DFT results

Calculations on Ba2MnCl6 (P21/c) with r²SCAN+U+rVV10 shifted to the HSE06 gap yield a threshold energy for direct absorption of 1 per micrometer of 5.60 eV, a theoretical absorption threshold measured from the band-gap energy of 0.43 eV, a threshold energy for direct absorption of 10 per micrometer of 6.63 eV, an absorption coefficient at 589 nm from direct transitions of 0.00 per μm and an ideal solar cell efficiency for a 0.5 μm thick absorber with direct absorption only of 0.0 %. With r²SCAN+U shifted to the HSE06 gap, we obtain for Ba2 Co2 Cs1 F11 (I-4m2) a threshold energy for direct absorption of 1 per micrometer of 4.30 eV, a theoretical absorption threshold measured from the band-gap energy of 0.16 eV, a threshold energy for direct absorption of 10 per micrometer of 4.41 eV, an absorption coefficient at 589 nm from direct transitions of 0.00 per μm and an ideal solar cell efficiency for a 0.5 μm thick absorber with direct absorption only of 0.0 %. Calculations on As1 Hg1 K1 O4 (I-4) with r²SCAN shifted to the HSE06 gap yield a threshold energy for direct absorption of 1 per micrometer of 3.71 eV, a theoretical absorption threshold measured from the band-gap energy of 0.26 eV, a threshold energy for direct absorption of 10 per micrometer of 4.28 eV, an absorption coefficient at 589 nm from direct transitions of 0.00 per μm and an ideal solar cell efficiency for a 0.5 μm thick absorber with direct absorption only of 0.5 %. With r²SCAN shifted to the HSE06 gap, we obtain for Ca1 La2 O6 Ti1 (R-3) a threshold energy for direct absorption of 1 per micrometer of 5.12 eV, a theoretical absorption threshold measured from the band-gap energy of 0.15 eV, a threshold energy for direct absorption of 10 per micrometer of 5.19 eV, an absorption coefficient at 589 nm from direct transitions of 0.00 per μm and an ideal solar cell efficiency for a 0.5 μm thick absorber with direct absorption only of 0.0 %. With r²SCAN shifted to the HSE06 gap + spin-orbit coupling, we obtain for F5 Pb1 Y1 (C2/c) a threshold energy for direct absorption of 1 per micrometer of 6.26 eV, a theoretical absorption threshold measured from the band-gap energy of 0.21 eV, a threshold energy for direct absorption of 10 per micrometer of 6.34 eV, an absorption coefficient at 589 nm from direct transitions of 0.00 per μm and an ideal solar cell efficiency for a 0.5 μm thick absorber with direct absorption only of 0.0 %. With r²SCAN shifted to the HSE06 gap, we obtain for LiYbW2O8 (P2/c) a threshold energy for direct absorption of 1 per micrometer of 4.68 eV, a theoretical absorption threshold measured from the band-gap energy of 0.04 eV, a threshold energy for direct absorption of 10 per micrometer of 7.70 eV, an absorption coefficient at 589 nm from direct transitions of 0.00 per μm and an ideal solar cell efficiency for a 0.5 μm thick absorber with direct absorption only of 0.0 %. Calculations on RbTa3O6(TeO3)2 (Pbcm) with r²SCAN shifted to the HSE06 gap yield a threshold energy for direct absorption of 1 per micrometer of 4.83 eV, a theoretical absorption threshold measured from the band-gap energy of 0.47 eV, a threshold energy for direct absorption of 10 per micrometer of 5.26 eV, an absorption coefficient at 589 nm from direct transitions of 0.00 per μm and an ideal solar cell efficiency for a 0.5 μm thick absorber with direct absorption only of 0.0 %. Calculations on Ga2 Na4 S5 (P2_1/c) with r²SCAN shifted to the HSE06 gap yield a threshold energy for direct absorption of 1 per micrometer of 3.77 eV, a theoretical absorption threshold measured from the band-gap energy of 0.09 eV, a threshold energy for direct absorption of 10 per micrometer of 4.41 eV, an absorption coefficient at 589 nm from direct transitions of 0.00 per μm and an ideal solar cell efficiency for a 0.5 μm thick absorber with direct absorption only of 0.4 %.